Compound, Symmetry, Case, Functional, Bader charge of the I atom in charge state +2 [e], Bader charge of the I atom in charge state +1 [e]
cubic boron arsenide, F-43m, substitutional I on the As site, r²SCAN, -0.09, -0.01